First-principles data

According to r²SCAN, molybdenum monoboride (No. 62) has a density of 8.54 g/cm³, an energy above competing phases of 40 meV/atom and a states at Fermi level of 0.52 per eV per atom. As measured, MoB (phase not stated) has a density of 8.77 g/cm³ (X-ray).

According to r²SCAN, Mn₂Co₅Sb (No. 123) has a theoretical band gap of 0.0 eV.

At the r²SCAN level, Li₂AlGe (No. 216) shows a density of 2.94 g/cm³, a cohesive energy of 2.78 eV/atom and a states at Fermi level of 0.58 per eV per atom.

According to r²SCAN, VReGa₈ (No. 221) has a bulk modulus of 102 GPa.

At the r²SCAN level, NpTc₂Al (No. 225) shows a volume of 16 Å³ per atom.

At the r²SCAN level, CaSm₃C (No. 160) (remark: 4f moments left out; the magnetic order is undecided) shows a net magnetic moment of 0.2 μB per atom.

At the r2SCAN+U level, CuNiF₅ (No. 2) shows a volume of 14 Å³ per atom.

According to GGA-PBE, Ti2MoB6 (P6/mmm) has a net magnetic moment of 0.0 μB per atom.

At the vdW-DF3-opt2 level, Sr₂SeI₂ (No. 164) shows a formation energy of -1.9 eV per atom.

According to r²SCAN, W₂ReCo (No. 63) has a theoretical band gap of 0.0 eV.

At the r²SCAN level, Dy₂RhAu (No. 225) shows a formation energy of -0.9 eV per atom.

According to r²SCAN, CsP₂N₃F₂ (No. 31) has a volume of 17 Å³ per atom.

According to r²SCAN, LaTa₂O₆ (No. 65) has a density of 7.96 g/cm³, an energy above competing phases of 37 meV/atom, a cohesive energy of 7.39 eV/atom and a states at Fermi level of 0.29 per eV per atom.

According to r²SCAN, Zr₃Nb₂Si₄ (No. 92) has a density of 6.13 g/cm³, an energy above competing phases of -10 meV/atom, a cohesive energy of 6.34 eV/atom and a states at Fermi level of 0.17 per eV per atom.

At the r²SCAN level, TiCo2Si2 (I4/mmm) shows a net magnetic moment of 0.0 μB per atom.

According to r2SCAN+rVV10, Na₂TlGaSe₄ (No. 82) has a net magnetic moment of 0.0 μB per atom.

According to r²SCAN, Eu₂C₆S (No. 164) has a volume of 14 Å³ per atom.

At the r2SCAN+rVV10 level, NaI₇O₁₈ (No. 143) shows a volume of 15 Å³ per atom.

At the r²SCAN level, Mn₅Ge₂Si (No. 63) shows a largest atomic moment of 3.38 μB, a magnetisation of 1.59 T and a size of the spin polarisation at Fermi level of 20 %.

At the PBEsol+DMFT at 600 K with a fixed double counting, paramagnetic level, AcMnSi (No. 129) (double counting: fixed, kelvin: 600) shows a paramagnet's gap by DMFT of 0.0 eV, a paramagnet's largest lasting local moment along one axis by DMFT of 3.1 μB and a largest instantaneous local moment along one axis by DMFT of 3.38 μB.

At the GGA-PBE level, ZrAu₂Zn (No. 225) shows a net magnetic moment of 0.0 μB per atom.

At the HSE level, CsYW₂O₈ (No. 126) shows a theoretical band gap of 6.0 eV.

At the r2SCAN+U level, KLiMn2Si4O12 (C2) shows a formation energy of -2.7 eV per atom.

At the r²SCAN level, Eu₂GaGe₃ (No. 164) shows a shear modulus of 41 GPa and a Young's modulus of 100 GPa.